r2SCAN ΔSCF on r2SCAN+rVV10 geometries gives an O atom (bonded to O and 2 Zn of the surface) of adsorbed atomic O on hydroxylated (0001) slab of wurtzite ZnO (bridging OH: 5.6 nm⁻²) (adsorption density 0.92 nm⁻²) (remark: not checked against measurements; the slab has an unscreened polarization field; a bond of the surface opens) an O 1s XPS shift due to initial-state effects, relative to O with 2 bonded H neighbors in H2O vapor of -1.21 eV.
r2SCAN ΔSCF on r2SCAN+rVV10 geometries predicts that an O atom (in C10H9Co2O4; bonded to C; O-C 1.14 Å; one of 2 alike) of reacted dicobalt hexacarbonyl tert-butylacetylene (split into C10H9Co2O4 (on Ir), 2 × CO (on Ir) and H (on Ir)) on bare Ir(111) slab (adsorption density 0.63 nm⁻²) (remark: not checked against measurements; other products may be lower) has an initial-state part of the O 1s shift (relative to O bonded to C in gaseous CCTBA, after adding the adsorbate-free surface's work function) of 0.38 eV.
r2SCAN ΔSCF on r2SCAN+rVV10 geometries predicts that an O atom (bonded to Mo) of intact adsorbed MoO2Cl2 on In2O3(111) (bixbyite, clean surface) (adsorption density 0.56 nm⁻²) (remark: its lab check passed, but had no case like this; at best metastable, as a reacted form is lower) has an initial-state contribution to the O 1s core-level shift relative to the substrate peak of 1.59 eV.
PBEsol ΔSCF on HSE06 geometries gives an O atom (bonded to 2 Si at 1.65 to 1.67 Å with an angle of 170°; 1.4 Å from the defect's centre; 2.5 Å into the amorphous Si4O5N2 from the interface) at an O vacancy with added F (charge 0; spin moment 1 μB; 2.1 Å into the amorphous Si4O5N2 from the interface) in a stack of Si4O5N2 on (001) silicon (remark: atoms' shifts narrowly missed their lab check; one small model of the interface) an initial-state part of the defect-induced O 1s BE shift (same atom, with vs. without the defect) of 0.16 eV and a final-state term of ΔEB(O 1s) relative to the same atom in the defect-free model of -0.05 eV.
PBEsol ΔSCF on HSE06 geometries predicts that an O atom (bonded to 1 Si at 1.59 Å and 1 Ga at 1.80 Å with an angle of 126°; 4.1 Å from the defect's centre; 0.9 Å into the amorphous SiO2 from the interface at the Ga face (0001) of GaN) at an N vacancy with added O (charge 0; spin moment 1 μB; 1.4 Å into the GaN from the interface at the Ga face (0001) of GaN) in a stack of SiO2 on the polar faces of GaN (remark: atoms' shifts narrowly missed their lab check; one small model of the interface) has an O 1s initial-state shift with respect to the average binding energy in the interior of the amorphous SiO2 without the defect of -0.52 eV and a final-state shift ΔEFS(O 1s) vs. the mean line inside a-SiO2 without the defect of -1.05 eV.
r2SCAN ΔSCF on r2SCAN+rVV10 geometries predicts that an O atom (in C5HF6O2; bonded to C, and to Y of the surface; one of 2 alike) of reacted hexafluoroacetylacetone (enol) (split into C5HF6O2 (on Y) and H (on O)) on fluorinated bixbyite Y2O3(111), with 3.1 bridging F per nm² (coverage 0.52 per nm²) (remark: not checked against measurements; other products may be lower) has an initial-state part of the O 1s shift (relative to O bonded to C in gaseous Hhfac) of -0.64 eV.
r2SCAN ΔSCF on r2SCAN+rVV10 geometries gives an O atom (bonded to C and Si, and to Ti of the surface; O-C 1.43 Å, O-Si 1.70 Å, O-surface Ti 2.21 Å) of intact adsorbed Si(OEt)4 on bare (100) face of TiN (adsorption density 0.86 nm⁻²) (remark: not checked against measurements) an initial-state part of the O 1s shift (relative to O bonded to C and Si in gaseous Si(OEt)4, after adding the adsorbate-free surface's work function) of 0.70 eV.
r2SCAN ΔSCF on r2SCAN+rVV10 geometries gives an O atom (bonded to Mo) of intact adsorbed MoOCl4 on bare monoclinic HfO2(-111) (coverage 0.76 per nm²) (remark: its lab check passed, but had no case like this) an initial-state contribution to the O 1s core-level shift relative to the substrate peak of 1.83 eV.
r2SCAN ΔSCF on r2SCAN+rVV10 geometries gives an O atom (in C9H24N3O3Zr; bonded to H and O) of the adsorbed product of the step O-Zr(NEtMe)3* + O3 → O-Zr(NEtMe)2(NMeCHMe-OOOH)* (earlier: Zr(NEtMe)4 binds at O-H and loses NEtMe as HNEtMe) on (101)-oriented α-cristobalite SiO2 with a single-silanol surface concentration of 4.9 × 10¹⁴ cm⁻² (adsorption density 0.61 nm⁻²) (remark: its lab check passed, but had no case like this; the product may have lower forms) an initial-state contribution to the O 1s core-level shift relative to the substrate peak of 1.83 eV.